First-principles data

Crystal; Symmetry; Functional; Lowest optical phonon frequency at Γ (imaginary shown as negative) [cm⁻¹]
Pt4Au2InGa; P4/mmm; PET-MAD-S 1.6 (machine-learned potential); 18.84
NiRuF6; No. 149; PET-OMat-S (machine-learned potential); 138.5